{"formula": "monoclinic MgAcGeI", "sg": "C2/m", "xc": "B3PW91", "calculated band gap [eV]": 1.79}
{"formula": "orthorhombic SrBiAs(001) surface", "sg": "Cmcm", "case": "10.8 Å thin film", "xc": "HSE12", "remark": "doubtful", "DOS within ~0.2 eV of E_F [states/eV per atom]": 0.358}
{"formula": "rhombohedral ordered Cs₀.₂Rb₀.₈I", "sg": "R-3m", "case": "Ba_Rb center (site 2 of 2), sublattice concentration 1/12", "xc": "r2SCAN+D3(BJ)-ATM", "remark": "doubtful: the moment doesn't fit the electron count, so bands are partly filled on this k-mesh", "cell spin magnetic moment [Bohr magnetons]": 0.780, "maximum local spin moment [Bohr magnetons]": 0.183}
{"formula": "CuCNS", "sg": "P63mc", "case": "Bi substituting for S, 1 in 8", "xc": "hybrid DFT (HSE06)", "remark": "doubtful: it includes the strain energy of another functional's geometry", "substitutional energy [eV]": 2.52}
{"formula": "HfZr2Cu", "sg": "P4/mmm", "case": "V substituting for Hf, 1 in 8", "xc": "rev-vdW-DF2", "remark": "doubtful: it includes the strain energy of another functional's geometry", "substitutional energy [eV]": 0.99}
{"formula": "monoclinic WHfTe₃S", "sg": "Cm", "xc": "rVV10", "DOS within ~0.4 eV of E_F [states/eV per atom]": 0.626, "isotropic shear modulus μ (Hill approximation) [GPa]": 20.17, "isotropic Young's modulus in the Voigt–Reuss–Hill (VRH) scheme [GPa]": 51.43, "Γ-point frequency of the computational cell's topmost phonon branch [cm⁻¹]": 328.3, "Voigt-Reuss-Hill Poisson ratio ν_VRH": 0.275}
{"formula": "rhombohedral MgYSc₄Se₈", "sg": "R3m", "xc": "mBEEF", "DOS within ~0.4 eV of E_F [states/eV per atom]": 0.573}
{"formula": "orthorhombic Pb₂Sn₂S₃Te", "sg": "Pmm2", "xc": "PET-OMat-S (machine-learned potential)", "V/N [Å^3/atom]": 28.5}